Relaxed structures from a DFT study of Be on Hf's site in HfZrO4 (P-1)

They can include metastable forms and reference structures, such as a clean host or a free molecule. Learned potentials proposed many of the starting structures, and made any amorphous part.

A periodic cell (BeHf11O48Zr12, charge +2), relaxed in HSE06 with forces of up to 0.14 eV/Å left:
72
Lattice="-6.0065 5.1987 -5.2178 -6.0416 -5.2094 -5.2139 -3.3502 0.0228 10.493" pbc="T T T"
O -8.574 -0.857 -7.144
Zr -10.275 0.195 -6.704
Hf -7.37 -2.317 -6.284
Hf -7.326 2.813 -6.324
O -9.032 1.687 -6.039
O -10.939 -1.259 -5.336
O -11.352 1.279 -5.081
O -6.221 1.369 -5.097
O -6.238 -3.795 -4.988
O -8.189 -1.654 -4.475
O -8.134 3.582 -4.528
Hf -9.767 2.396 -4.173
Hf -9.841 -2.803 -4.124
Zr -6.894 -0.211 -3.751
Be -5.491 -2.926 -3.74
Zr -12.057 -0.182 -3.652
O -8.574 0.956 -3.386
O -5.479 -1.525 -2.872
O -10.505 -1.32 -2.72
O -5.335 3.852 -2.724
O -5.807 -3.914 -2.47
O -5.745 1.313 -2.484
O -10.888 1.369 -2.494
O -2.571 -1.014 -2.022
O -7.655 -0.887 -1.82
O -7.683 4.281 -1.838
O -12.771 -0.81 -1.721
Zr -4.2 0.199 -1.554
Zr -9.298 0.237 -1.52
Zr -14.492 0.231 -1.368
Hf -6.438 -2.365 -1.098
Hf -6.446 2.823 -1.085
O -3.023 1.662 -0.805
O -8.089 -3.534 -0.698
O -8.171 1.762 -0.741
O -4.876 -1.248 -0.172
O -9.964 -1.238 -0.103
O -10.473 1.312 0.144
O -5.368 1.301 0.147
O -12.289 -1.716 0.843
O -7.17 -1.651 0.796
O -7.251 3.596 0.8
Hf -8.832 -2.76 1.128
Hf -8.89 2.405 1.15
Zr -11.011 -0.25 1.506
Zr -6 -0.168 1.539
Zr -0.897 -0.199 1.522
O -12.83 0.888 1.686
O -7.699 0.917 1.853
O -2.57 0.976 1.889
O -7.643 -4.119 2.081
O -9.54 -1.338 2.512
O -4.411 -1.32 2.5
O -9.475 3.941 2.593
O -10.049 -3.848 2.833
O -10.022 1.379 2.75
O -4.896 1.36 2.776
O -6.742 -0.929 3.523
Zr -3.301 0.286 3.721
Zr -8.444 0.265 3.772
Hf -5.438 -2.383 4.027
Hf -5.541 2.861 4.167
O -7.255 1.78 4.454
O -7.123 -3.471 4.803
O -9.278 -1.094 5.06
O -9.111 4.006 5.186
O -4.266 -1.248 5.259
O -4.375 1.35 5.386
O -7.151 -3.161 6.183
Hf -7.99 2.427 6.357
Zr -4.994 -0.009 6.887
O -6.829 0.828 6.988

A periodic cell (BeHf11O48Zr12, charge +1, net moment 1 μB), relaxed in HSE06 with forces of up to 0.13 eV/Å left:
72
Lattice="-6.0065 5.1987 -5.2178 -6.0416 -5.2094 -5.2139 -3.3502 0.0228 10.493" pbc="T T T"
O -8.597 -0.795 -7.161
Zr -10.346 0.126 -6.565
Hf -7.356 -2.449 -6.268
Hf -7.394 2.777 -6.268
O -9.099 1.686 -6.032
O -6.503 -4.087 -5.3
O -10.974 -1.301 -5.252
O -6.232 1.239 -5.084
O -11.36 1.251 -4.96
O -8.153 -1.667 -4.494
O -8.094 3.485 -4.421
Hf -9.834 -2.839 -4.097
Hf -9.787 2.384 -4.075
Zr -6.896 -0.265 -3.688
Zr -12.074 -0.233 -3.577
O -8.614 0.88 -3.353
O -5.267 -1.354 -2.795
O -10.487 -1.348 -2.667
O -5.282 3.837 -2.683
O -5.819 1.325 -2.465
O -10.922 1.346 -2.356
O -5.801 -4.039 -2.323
O -12.851 -0.955 -1.762
O -7.641 -0.979 -1.842
O -2.513 -0.893 -1.825
O -7.676 4.23 -1.839
Zr -14.646 0.111 -1.481
Zr -9.33 0.194 -1.485
Zr -4.23 0.207 -1.503
Hf -6.402 -2.442 -1.104
Hf -6.483 2.793 -1.061
O -3.09 1.768 -0.803
O -8.09 -3.59 -0.685
O -8.163 1.665 -0.705
O -9.977 -1.304 -0.059
O -4.886 -1.298 -0.115
O -10.513 1.263 0.234
O -5.357 1.254 0.159
O -7.217 -1.698 0.763
O -12.356 -1.623 0.829
O -7.254 3.538 0.819
Hf -8.871 -2.858 1.12
Hf -8.907 2.369 1.162
Zr -6.031 -0.249 1.533
Zr -0.827 -0.179 1.53
Zr -10.984 -0.314 1.572
O -7.717 0.897 1.901
O -2.544 0.945 1.865
O -7.662 -4.189 2.082
O -4.449 -1.338 2.529
O -9.556 -1.371 2.561
O -9.576 3.862 2.553
O -10.071 -3.853 2.702
O -10.051 1.324 2.803
O -4.897 1.338 2.764
O -6.81 -1.001 3.386
Zr -3.3 0.229 3.712
Zr -8.438 0.229 3.79
Hf -5.508 -2.315 4.204
Hf -5.555 2.813 4.182
O -7.223 1.672 4.526
O -7.178 -3.731 4.84
O -4.004 -1.281 5.147
O -9.053 -1.296 5.193
O -9.106 3.882 5.189
O -4.425 1.277 5.353
O -6.415 -1.528 5.958
O -7.653 -3.589 6.062
Be -7.928 -1.83 6.312
Hf -8.027 2.406 6.389
Zr -5.155 -0.172 6.777
O -6.823 0.95 7.124

A periodic cell (BeHf11O48Zr12), relaxed in HSE06:
72
Lattice="-6.0065 5.1987 -5.2178 -6.0416 -5.2094 -5.2139 -3.3502 0.0228 10.493" pbc="T T T"
O -8.616 -0.779 -7.163
Zr -10.346 0.148 -6.578
Hf -7.357 -2.435 -6.284
Hf -7.377 2.801 -6.278
O -9.097 1.706 -6.033
O -6.538 -4.08 -5.295
O -10.971 -1.287 -5.263
O -6.234 1.227 -5.087
O -11.355 1.265 -4.96
O -8.164 -1.668 -4.497
O -8.085 3.493 -4.423
Hf -9.835 -2.841 -4.101
Hf -9.769 2.383 -4.073
Zr -6.871 -0.3 -3.704
Zr -12.075 -0.223 -3.579
O -8.592 0.879 -3.36
O -5.261 -1.403 -2.794
O -10.485 -1.358 -2.678
O -5.292 3.829 -2.688
O -5.816 1.311 -2.469
O -10.901 1.332 -2.367
O -5.841 -4.044 -2.302
O -7.638 -0.991 -1.855
O -12.843 -0.962 -1.775
O -2.519 -0.891 -1.825
O -7.682 4.228 -1.839
Zr -9.318 0.201 -1.491
Zr -4.229 0.209 -1.51
Zr -14.592 0.198 -1.411
Hf -6.41 -2.442 -1.092
Hf -6.478 2.8 -1.066
O -3.103 1.774 -0.805
O -8.111 -3.586 -0.681
O -8.144 1.661 -0.708
O -10.009 -1.283 -0.072
O -4.892 -1.29 -0.112
O -10.478 1.276 0.225
O -5.364 1.26 0.161
O -7.238 -1.678 0.752
O -12.371 -1.643 0.82
O -7.25 3.547 0.808
O -13.458 1.492 0.994
Hf -8.895 -2.837 1.124
Hf -8.907 2.387 1.17
Zr -11.068 -0.262 1.541
Zr -6.034 -0.252 1.54
Zr -0.811 -0.155 1.52
O -7.713 0.914 1.908
O -2.556 0.941 1.864
O -7.657 -4.17 2.069
O -9.601 -1.33 2.53
O -4.46 -1.347 2.525
O -9.566 3.881 2.558
O -10.054 -3.826 2.712
O -10.055 1.348 2.8
O -4.904 1.331 2.766
O -6.83 -1.012 3.372
Zr -3.309 0.211 3.716
Zr -8.457 0.209 3.783
Hf -5.566 -2.355 4.232
Hf -5.564 2.809 4.176
O -7.231 1.659 4.524
O -7.17 -3.7 4.787
O -4.017 -1.29 5.147
O -9.09 -1.323 5.171
O -9.095 3.89 5.187
O -4.431 1.279 5.359
O -6.425 -1.486 5.956
Be -7.86 -2.048 6.37
Hf -8.033 2.394 6.383
Zr -5.142 -0.177 6.781
O -6.809 0.968 7.139

A periodic cell (BeHf11O48Zr12, charge -1, net moment 1 μB), relaxed in HSE06 with forces of up to 0.24 eV/Å left:
72
Lattice="-6.0065 5.1987 -5.2178 -6.0416 -5.2094 -5.2139 -3.3502 0.0228 10.493" pbc="T T T"
O -8.619 -0.883 -7.079
Zr -10.302 0.258 -6.719
Hf -7.35 -2.399 -6.303
Hf -7.355 2.801 -6.271
O -9.054 1.709 -5.947
O -6.398 -4.039 -5.259
O -10.968 -1.266 -5.318
O -6.248 1.286 -5.069
O -11.35 1.287 -4.997
O -8.155 -1.725 -4.441
O -8.091 3.514 -4.419
Hf -9.854 -2.823 -4.131
Hf -9.757 2.371 -4.069
Zr -6.836 -0.335 -3.73
Zr -12.064 -0.221 -3.646
O -8.567 0.855 -3.376
O -5.177 -1.539 -2.752
O -10.492 -1.336 -2.716
O -5.336 3.826 -2.728
O -5.8 1.28 -2.471
O -10.889 1.346 -2.41
O -5.995 -4.053 -2.288
O -7.594 -0.954 -1.841
O -12.84 -0.912 -1.797
O -2.528 -0.918 -1.843
O -7.713 4.245 -1.83
Zr -14.641 0.182 -1.478
Zr -9.316 0.2 -1.502
Zr -4.237 0.197 -1.501
Hf -6.434 -2.447 -1.07
Hf -6.465 2.826 -1.093
O -3.085 1.723 -0.808
O -8.191 -3.506 -0.716
O -8.159 1.687 -0.744
O -10.052 -1.259 -0.112
O -4.899 -1.272 -0.089
O -5.386 1.27 0.141
O -10.497 1.298 0.175
O -7.249 -1.687 0.8
O -12.396 -1.644 0.819
O -7.244 3.535 0.794
Hf -8.98 -2.772 1.114
Hf -8.925 2.386 1.131
Zr -6.04 -0.224 1.537
Zr -0.841 -0.139 1.504
Zr -11.258 -0.137 1.586
O -2.612 0.91 1.827
O -7.716 -4.214 1.95
O -7.733 0.916 1.853
O -12.911 1.164 1.947
O -9.641 -1.295 2.484
O -4.465 -1.335 2.523
O -9.581 3.883 2.519
O -10.103 -3.831 2.699
O -4.928 1.362 2.747
O -10.054 1.38 2.795
O -6.774 -0.877 3.438
Zr -3.327 0.244 3.706
Zr -8.5 0.233 3.754
O -7.276 -3.515 4.24
Hf -5.537 -2.332 4.174
Hf -5.585 2.84 4.155
O -7.276 1.717 4.489
O -9.27 -1.159 5.052
O -4.016 -1.238 5.136
O -9.107 3.904 5.155
O -4.496 1.293 5.355
O -6.352 -1.743 6.049
Hf -8.042 2.392 6.371
Zr -5.16 -0.203 6.751
Be -7.382 -2.486 6.967
O -6.847 0.894 7.079

A periodic cell (BeHf11O48Zr12, charge -2), relaxed in HSE06 with forces of up to 0.27 eV/Å left:
72
Lattice="-6.0065 5.1987 -5.2178 -6.0416 -5.2094 -5.2139 -3.3502 0.0228 10.493" pbc="T T T"
O -8.576 -0.887 -7.049
Zr -10.284 0.27 -6.749
Hf -7.353 -2.403 -6.266
Hf -7.334 2.84 -6.279
O -9.052 1.743 -5.993
O -10.964 -1.245 -5.325
O -6.441 -4.025 -5.234
O -6.258 1.318 -5.072
O -11.351 1.296 -5.025
O -8.162 -1.728 -4.407
O -8.068 3.514 -4.407
Hf -9.856 -2.815 -4.139
Hf -9.765 2.395 -4.1
Zr -6.874 -0.291 -3.69
Zr -12.064 -0.203 -3.659
O -8.603 0.887 -3.369
O -10.512 -1.338 -2.714
O -5.323 3.874 -2.726
O -5.427 -1.245 -2.575
O -5.821 1.387 -2.479
O -10.927 1.355 -2.44
O -5.951 -3.975 -2.329
O -7.754 -0.961 -1.806
O -12.808 -0.874 -1.764
O -2.515 -0.854 -1.795
O -7.687 4.29 -1.809
Zr -9.355 0.214 -1.491
Zr -4.279 0.189 -1.517
Hf -6.442 -2.388 -1.089
Hf -6.468 2.849 -1.085
O -8.173 1.719 -0.753
O -3.116 1.772 -0.82
O -8.199 -3.496 -0.739
O -10.057 -1.278 -0.091
O -4.884 -1.266 -0.049
O -5.407 1.266 0.138
O -10.478 1.264 0.175
O -7.237 -1.696 0.814
O -7.227 3.515 0.828
O -12.351 -1.733 0.852
Hf -8.961 -2.81 1.111
Hf -8.93 2.392 1.137
Zr -6.042 -0.218 1.547
Zr -0.837 -0.112 1.51
Zr -11.174 -0.234 1.585
O -2.633 0.902 1.823
O -7.733 -4.25 1.91
O -12.868 0.913 1.867
O -7.746 0.897 1.852
O -9.587 -1.329 2.512
O -4.458 -1.333 2.524
O -9.568 3.885 2.544
O -10.078 -3.829 2.721
O -10.053 1.37 2.795
O -4.94 1.356 2.753
O -6.776 -0.884 3.463
Zr -3.335 0.243 3.716
Zr -8.525 -4.917 3.797
Zr -8.514 0.233 3.78
Hf -5.548 -2.356 4.145
Hf -5.59 2.831 4.16
O -7.293 1.733 4.47
O -7.224 -3.52 4.576
O -3.996 -1.258 5.122
O -9.284 -1.134 5.089
O -9.074 3.947 5.162
O -4.493 1.267 5.36
Be -7.091 -3.124 6.107
O -6.236 -1.829 6.102
Hf -8.054 2.412 6.376
Zr -5.167 -0.226 6.784
O -6.881 0.858 7.052

A periodic cell (BeHf11O48Zr12, charge -1, net moment 1 μB), relaxed in HSE06 with forces of up to 0.15 eV/Å left:
72
Lattice="-6.0065 5.1987 -5.2178 -6.0416 -5.2094 -5.2139 -3.3502 0.0228 10.493" pbc="T T T"
O -8.564 -0.895 -7.043
Zr -10.263 0.25 -6.746
Hf -7.334 -2.403 -6.264
Hf -7.349 2.851 -6.292
O -9.052 1.734 -5.985
O -10.964 -1.246 -5.315
O -6.429 -4.013 -5.224
O -6.269 1.347 -5.09
O -11.353 1.291 -5.006
O -8.172 -1.702 -4.413
O -8.076 3.527 -4.415
Hf -9.862 -2.804 -4.116
Hf -9.773 2.422 -4.105
Zr -6.949 -0.207 -3.793
Zr -12.066 -0.217 -3.639
O -8.63 0.889 -3.373
O -10.474 -1.33 -2.692
O -5.325 3.874 -2.724
O -5.562 -1.256 -2.58
O -5.819 1.388 -2.482
O -10.908 1.357 -2.425
O -5.93 -3.978 -2.315
O -12.798 -0.885 -1.761
O -7.57 -0.896 -1.786
O -2.566 -0.87 -1.807
O -7.692 4.301 -1.805
Zr -9.358 0.239 -1.473
Zr -4.258 0.261 -1.482
Zr -14.529 0.272 -1.422
Hf -6.472 2.86 -1.086
Hf -6.465 -2.487 -1.006
O -8.177 1.728 -0.762
O -3.103 1.77 -0.805
O -8.224 -3.489 -0.736
O -10.021 -1.276 -0.093
O -4.898 -1.262 -0.078
O -5.398 1.283 0.144
O -10.473 1.256 0.167
O -7.228 3.513 0.83
O -12.33 -1.743 0.859
O -7.235 -1.734 0.852
Hf -8.978 -2.824 1.138
Hf -8.937 2.402 1.136
Zr -6.056 -0.216 1.537
Zr -0.84 -0.108 1.514
Zr -11.161 -0.236 1.592
O -7.754 0.894 1.834
O -2.628 0.919 1.83
O -7.737 -4.266 1.907
O -12.861 0.896 1.864
O -9.581 -1.34 2.528
O -4.467 -1.323 2.513
O -9.591 3.888 2.544
O -10.09 -3.839 2.733
O -4.945 1.363 2.748
O -10.053 1.374 2.789
O -6.773 -0.872 3.463
Zr -3.355 0.23 3.709
Zr -8.498 0.251 3.764
Hf -5.563 -2.354 4.142
Hf -5.578 2.826 4.17
O -7.291 1.74 4.472
O -7.22 -3.534 4.567
O -4.016 -1.265 5.122
O -9.283 -1.108 5.094
O -9.082 3.953 5.16
O -4.5 1.26 5.365
Be -7.073 -3.161 6.09
O -6.265 -1.84 6.104
Hf -8.048 2.427 6.374
Zr -5.188 -0.233 6.781
O -6.909 0.846 7.061

A periodic cell (BeHf11O48Zr12, charge +2), relaxed in DD-RSH-CAM with forces of up to 0.14 eV/Å left:
72
Lattice="-6.0065 5.1987 -5.2178 -6.0416 -5.2094 -5.2139 -3.3502 0.0228 10.493" pbc="T T T"
O -8.584 -0.868 -7.162
Zr -10.272 0.192 -6.702
Hf -7.37 -2.311 -6.283
Hf -7.331 2.81 -6.323
O -9.024 1.676 -6.029
O -10.95 -1.259 -5.343
O -11.34 1.282 -5.074
O -6.21 1.378 -5.088
O -6.236 -3.791 -4.981
O -8.201 -1.639 -4.49
O -8.137 3.591 -4.537
Hf -9.762 2.394 -4.176
Hf -9.837 -2.796 -4.117
Zr -6.902 -0.214 -3.753
Be -5.494 -2.949 -3.735
Zr -12.061 -0.182 -3.656
O -8.567 0.967 -3.371
O -5.512 -1.544 -2.893
O -10.52 -1.316 -2.728
O -5.347 3.848 -2.728
O -5.794 -3.931 -2.465
O -5.729 1.301 -2.474
O -10.88 1.367 -2.486
O -2.568 -1.007 -2.023
O -7.697 4.27 -1.854
O -7.67 -0.897 -1.837
O -12.786 -0.827 -1.745
Zr -9.292 0.239 -1.519
Zr -4.185 0.211 -1.541
Zr -14.49 0.224 -1.369
Hf -6.44 -2.364 -1.11
Hf -6.449 2.822 -1.086
O -3.016 1.661 -0.784
O -8.081 -3.543 -0.688
O -8.158 1.745 -0.726
O -4.884 -1.246 -0.184
O -9.979 -1.239 -0.115
O -10.458 1.314 0.145
O -5.354 1.303 0.159
O -12.299 -1.697 0.819
O -7.175 -1.633 0.775
O -7.261 3.61 0.782
Hf -8.821 -2.753 1.127
Hf -8.888 2.405 1.15
Zr -11.015 -0.25 1.497
Zr -6.004 -0.166 1.537
Zr -0.898 -0.2 1.524
O -12.809 0.9 1.708
O -7.686 0.932 1.87
O -2.562 0.984 1.901
O -7.634 -4.11 2.09
O -9.556 -1.334 2.495
O -4.429 -1.322 2.492
O -9.483 3.948 2.588
O -10.034 -3.85 2.842
O -10.005 1.38 2.755
O -4.884 1.355 2.784
O -6.761 -0.948 3.504
Zr -3.296 0.291 3.718
Zr -8.442 0.272 3.77
Hf -5.447 -2.383 4.025
Hf -5.545 2.859 4.162
O -7.241 1.757 4.476
O -7.104 -3.51 4.833
O -9.305 -1.068 5.04
O -9.125 4.011 5.181
O -4.284 -1.244 5.255
O -4.357 1.352 5.397
O -7.163 -3.185 6.188
Hf -7.988 2.427 6.359
Zr -4.988 0 6.894
O -6.805 0.858 7.022

A periodic cell (BeHf11O48Zr12, charge +1, net moment 1 μB), relaxed in DD-RSH-CAM with forces of up to 0.16 eV/Å left:
72
Lattice="-6.0065 5.1987 -5.2178 -6.0416 -5.2094 -5.2139 -3.3502 0.0228 10.493" pbc="T T T"
O -8.606 -0.799 -7.173
Zr -10.345 0.117 -6.552
Hf -7.35 -2.459 -6.26
Hf -7.396 2.773 -6.263
O -9.091 1.67 -6.015
O -6.478 -4.085 -5.285
O -10.98 -1.312 -5.254
O -6.22 1.249 -5.075
O -11.349 1.24 -4.951
O -8.15 -1.663 -4.502
O -8.1 3.492 -4.43
Hf -9.824 -2.842 -4.094
Hf -9.785 2.38 -4.075
Zr -6.901 -0.257 -3.691
Zr -12.08 -0.241 -3.576
O -8.607 0.886 -3.338
O -5.272 -1.337 -2.813
O -10.494 -1.346 -2.667
O -5.297 3.838 -2.684
O -5.807 1.324 -2.456
O -5.785 -4.046 -2.311
O -10.912 1.343 -2.349
O -7.642 -0.985 -1.852
O -12.852 -0.959 -1.767
O -2.52 -0.906 -1.836
O -7.68 4.223 -1.845
Zr -14.64 0.11 -1.475
Zr -9.326 0.194 -1.484
Zr -4.224 0.205 -1.503
Hf -6.409 -2.446 -1.104
Hf -6.488 2.785 -1.057
O -3.074 1.75 -0.783
O -8.091 -3.594 -0.682
O -8.162 1.655 -0.692
O -9.981 -1.308 -0.065
O -4.896 -1.307 -0.126
O -5.343 1.249 0.167
O -10.511 1.257 0.248
O -7.216 -1.702 0.759
O -12.355 -1.619 0.819
O -7.253 3.535 0.813
Hf -8.866 -2.864 1.121
Hf -8.909 2.371 1.162
Zr -6.038 -0.251 1.53
Zr -0.832 -0.183 1.536
Zr -10.975 -0.33 1.574
O -7.712 0.901 1.906
O -2.534 0.946 1.883
O -7.669 -4.209 2.069
O -4.462 -1.338 2.522
O -9.563 -1.381 2.56
O -9.585 3.862 2.553
O -10.06 -3.863 2.712
O -10.037 1.319 2.808
O -4.88 1.337 2.769
O -6.81 -0.99 3.377
Zr -3.298 0.224 3.718
Zr -8.433 0.237 3.788
Hf -5.52 -2.313 4.201
Hf -5.555 2.811 4.185
O -7.22 1.668 4.536
O -7.213 -3.682 4.79
O -4.018 -1.287 5.146
O -9.062 -1.277 5.186
O -9.114 3.879 5.188
O -4.416 1.275 5.361
O -7.674 -3.531 6.011
O -6.431 -1.508 5.95
Be -7.939 -1.791 6.294
Hf -8.02 2.409 6.394
Zr -5.159 -0.171 6.782
O -6.813 0.957 7.14

A periodic cell (BeHf11O48Zr12), relaxed in DD-RSH-CAM with forces of up to 0.12 eV/Å left:
72
Lattice="-6.0065 5.1987 -5.2178 -6.0416 -5.2094 -5.2139 -3.3502 0.0228 10.493" pbc="T T T"
O -8.625 -0.779 -7.18
Zr -10.345 0.141 -6.57
Hf -7.356 -2.447 -6.279
Hf -7.382 2.8 -6.277
O -9.09 1.694 -6.016
O -6.53 -4.088 -5.297
O -10.977 -1.293 -5.27
O -6.219 1.231 -5.077
O -11.34 1.257 -4.95
O -8.167 -1.663 -4.505
O -8.094 3.505 -4.435
Hf -9.831 -2.844 -4.097
Hf -9.769 2.383 -4.072
Zr -6.875 -0.296 -3.706
Zr -12.079 -0.227 -3.578
O -8.584 0.89 -3.344
O -5.271 -1.39 -2.809
O -10.496 -1.357 -2.684
O -5.308 3.829 -2.692
O -5.802 1.309 -2.459
O -10.889 1.33 -2.357
O -5.838 -4.056 -2.286
O -7.645 -0.999 -1.868
O -12.847 -0.966 -1.784
O -2.53 -0.905 -1.843
O -7.692 4.216 -1.85
Zr -9.317 0.201 -1.491
Zr -4.226 0.208 -1.511
Zr -14.591 0.192 -1.412
Hf -6.419 -2.446 -1.095
Hf -6.483 2.796 -1.065
O -3.093 1.755 -0.786
O -8.107 -3.599 -0.669
O -8.14 1.649 -0.695
O -10.014 -1.284 -0.077
O -4.907 -1.294 -0.124
O -10.471 1.273 0.238
O -5.352 1.255 0.17
O -7.241 -1.676 0.743
O -12.368 -1.637 0.81
O -7.254 3.551 0.799
Hf -8.888 -2.842 1.126
Hf -8.905 2.386 1.172
Zr -11.054 -0.274 1.541
Zr -6.04 -0.254 1.537
Zr -0.819 -0.157 1.525
O -7.705 0.92 1.919
O -2.545 0.948 1.881
O -7.653 -4.177 2.072
O -9.606 -1.338 2.525
O -4.474 -1.344 2.515
O -9.577 3.88 2.557
O -10.041 -3.834 2.716
O -10.037 1.346 2.81
O -4.887 1.33 2.773
O -6.833 -1.012 3.358
Zr -3.307 0.208 3.718
Zr -8.449 0.213 3.785
Hf -5.573 -2.352 4.229
Hf -5.565 2.807 4.178
O -7.225 1.654 4.536
O -7.178 -3.686 4.782
O -4.028 -1.291 5.144
O -9.114 -1.305 5.157
O -9.104 3.889 5.186
O -4.42 1.277 5.364
O -6.438 -1.449 5.932
O -7.458 -3.66 6.194
Be -7.855 -2.022 6.363
Hf -8.027 2.398 6.385
Zr -5.146 -0.17 6.783
O -6.797 0.984 7.157

A periodic cell (BeHf11O48Zr12, charge -1, net moment 1 μB), relaxed in DD-RSH-CAM with forces of up to 0.19 eV/Å left:
72
Lattice="-6.0065 5.1987 -5.2178 -6.0416 -5.2094 -5.2139 -3.3502 0.0228 10.493" pbc="T T T"
O -8.63 -0.893 -7.1
Zr -10.296 0.256 -6.715
Hf -7.362 -2.403 -6.307
Hf -7.365 2.797 -6.265
O -9.047 1.688 -5.921
O -6.401 -4.053 -5.272
O -10.982 -1.27 -5.333
O -6.237 1.288 -5.061
O -11.344 1.29 -4.992
O -8.16 -1.715 -4.456
O -8.105 3.53 -4.432
Hf -9.855 -2.819 -4.132
Hf -9.757 2.371 -4.064
Zr -6.843 -0.331 -3.731
Zr -12.084 -0.217 -3.651
O -8.561 0.868 -3.357
O -5.179 -1.533 -2.753
O -10.511 -1.328 -2.725
O -5.354 3.827 -2.742
O -5.784 1.278 -2.464
O -10.874 1.351 -2.401
O -5.981 -4.06 -2.282
O -7.601 -0.97 -1.862
O -2.54 -0.934 -1.86
O -12.855 -0.931 -1.824
O -7.722 4.233 -1.846
Zr -14.641 0.172 -1.487
Zr -9.311 0.196 -1.504
Zr -4.232 0.196 -1.499
Hf -6.438 -2.445 -1.071
Hf -6.474 2.825 -1.097
O -3.081 1.71 -0.793
O -8.181 -3.52 -0.706
O -8.154 1.67 -0.729
O -10.058 -1.258 -0.126
O -4.912 -1.271 -0.095
O -5.377 1.269 0.149
O -10.482 1.304 0.188
O -7.255 -1.673 0.784
O -12.404 -1.621 0.799
O -7.253 3.544 0.774
Hf -8.971 -2.778 1.113
Hf -8.917 2.383 1.133
Zr -6.046 -0.225 1.538
Zr -0.851 -0.138 1.506
Zr -11.261 -0.135 1.587
O -2.598 0.932 1.844
O -7.722 -4.22 1.944
O -7.722 0.927 1.87
O -12.886 1.195 1.988
O -9.657 -1.301 2.476
O -4.48 -1.333 2.521
O -9.591 3.892 2.517
O -10.095 -3.839 2.7
O -10.033 1.375 2.806
O -4.908 1.364 2.751
O -6.785 -0.898 3.425
Zr -3.32 0.248 3.702
Zr -8.491 0.232 3.758
Hf -5.535 -2.332 4.179
Hf -5.588 2.844 4.153
O -7.249 -3.552 4.281
O -7.263 1.699 4.505
O -9.299 -1.147 5.04
O -4.029 -1.236 5.126
O -9.121 3.898 5.145
O -4.481 1.299 5.354
O -6.347 -1.727 6.047
Hf -8.037 2.397 6.366
Zr -5.165 -0.193 6.747
Be -7.35 -2.469 6.995
O -6.834 0.914 7.098

A periodic cell (BeHf11O48Zr12, charge -2), relaxed in DD-RSH-CAM with forces of up to 0.27 eV/Å left:
72
Lattice="-6.0065 5.1987 -5.2178 -6.0416 -5.2094 -5.2139 -3.3502 0.0228 10.493" pbc="T T T"
O -8.586 -0.909 -7.071
Zr -10.276 0.266 -6.75
Hf -7.362 -2.407 -6.268
Hf -7.341 2.84 -6.282
O -9.043 1.723 -5.973
O -10.976 -1.247 -5.335
O -6.432 -4.03 -5.235
O -6.245 1.326 -5.065
O -11.341 1.297 -5.018
O -8.172 -1.712 -4.426
O -8.083 3.534 -4.433
Hf -9.854 -2.815 -4.134
Hf -9.765 2.398 -4.098
Zr -6.888 -0.281 -3.69
Zr -12.071 -0.203 -3.659
O -8.594 0.91 -3.347
O -10.529 -1.335 -2.724
O -5.337 3.881 -2.739
O -5.453 -1.22 -2.568
O -5.801 1.396 -2.47
O -10.912 1.351 -2.431
O -5.941 -3.983 -2.315
O -7.775 -0.984 -1.831
O -12.822 -0.898 -1.787
O -2.532 -0.873 -1.816
O -7.701 4.273 -1.829
Zr -9.35 0.216 -1.49
Zr -4.278 0.193 -1.517
Hf -6.453 -2.384 -1.088
Hf -6.473 2.852 -1.089
O -3.106 1.75 -0.793
O -8.187 -3.521 -0.715
O -8.157 1.699 -0.734
O -10.065 -1.284 -0.102
O -4.899 -1.267 -0.058
O -10.461 1.263 0.186
O -5.396 1.269 0.151
O -12.362 -1.71 0.827
O -7.251 -1.674 0.792
O -7.241 3.538 0.803
Hf -8.955 -2.814 1.115
Hf -8.924 2.391 1.136
Zr -6.05 -0.218 1.547
Zr -0.845 -0.113 1.511
Zr -11.172 -0.241 1.584
O -2.616 0.926 1.847
O -7.713 -4.226 1.934
O -12.84 0.93 1.887
O -7.729 0.92 1.872
O -9.596 -1.328 2.504
O -4.477 -1.33 2.515
O -9.586 3.884 2.534
O -10.059 -3.834 2.73
O -10.037 1.369 2.804
O -4.924 1.353 2.762
O -6.792 -0.905 3.444
Zr -3.33 0.24 3.718
Zr -8.516 -4.919 3.796
Zr -8.508 0.24 3.777
Hf -5.554 -2.36 4.142
Hf -5.594 2.829 4.158
O -7.279 1.712 4.493
O -7.205 -3.55 4.604
O -4.008 -1.262 5.11
O -9.314 -1.112 5.075
O -9.087 3.945 5.15
O -4.479 1.267 5.371
Be -7.073 -3.135 6.109
O -6.241 -1.825 6.081
Hf -8.048 2.416 6.378
Zr -5.172 -0.23 6.785
O -6.865 0.877 7.074
